Computed values

TeO3 in Pnna by r2SCAN meta-GGA => distance to the next valence band 0.18 eV
Na$_2$LiP$_3$O$_9$·4H$_2$O in P-1, No. 2 by r2SCAN meta-GGA => distance to the next valence band 0.00 eV
Al$_2$AuFeIr$_2$Ti$_2$ in P-4m2, No. 115 by r2SCAN meta-GGA => mean Bader basin volume (Ti) 9.1 Å³, mean Bader basin volume (Fe) 14.5 Å³, mean Bader basin volume (Ir) 24.8 Å³, mean Bader basin volume (Au) 21.0 Å³, mean Bader basin volume (Al) 6.0 Å³
CuF$_9$Ni$_2$Rb$_3$ in C2/m, No. 12 by r²SCAN+U => nearest neighbours (Cu–F) 1.95 Å, nearest neighbours (Ni–F) 1.97 Å, nearest neighbours (Rb–F) 2.79 Å
Co$_2$Se$_2$Y$_7$ in Imm2, No. 44 by r2SCAN meta-GGA => largest spin moment within a sphere 1.34 μB, mean spin splitting in the top 1 eV of filled states 0.034 eV, mean spin splitting in the bottom 1 eV of empty states 0.031 eV, largest spin polarisation of a current 15 %, best other order less best altermagnet 1.4 meV per magnetic atom
Ag$_8$CaTe$_6$ in R-3, No. 148 by HSE06 hybrid DFT => calculated band gap 0.0 eV
AgSnZr$_2$ in P4/mmm, No. 123 by r2SCAN meta-GGA => mean interband ε2 from 800 to 2500 nm 28
Cs2RhU3O12 in R-3m by r2SCAN meta-GGA => electrons per atom (filled shells, U 5f) 2.4, band centre from the valence band top (filled shells, U 5f) -2.56 eV, electrons per atom (filled shells, O 2p) 4.6, band centre from the valence band top (filled shells, O 2p) -2.85 eV
Ba$_3$O$_7$Pt$_2$ in Cc, No. 9 by r2SCAN meta-GGA => electrons per atom (filled shells, Ba 5p) 5.9, band centre from the Fermi level (filled shells, Ba 5p) -11.62 eV, electrons per atom (filled shells, Pt 5d) 7.7, band centre from the Fermi level (filled shells, Pt 5d) -3.95 eV, electrons per atom (filled shells, O 2p) 5.0, band centre from the Fermi level (filled shells, O 2p) -3.13 eV
AcNa$_5$O$_4$ in C2/m, No. 12 by r2SCAN meta-GGA => distance to the next valence band 0.29 eV
BaNpO$_6$Ta in P-31c, No. 163 by r2SCAN meta-GGA => magnetic moment 0.2 μB/atom
As$_2$CuSr in I4/mmm, No. 139 by r2SCAN meta-GGA => calculated band gap 0.0 eV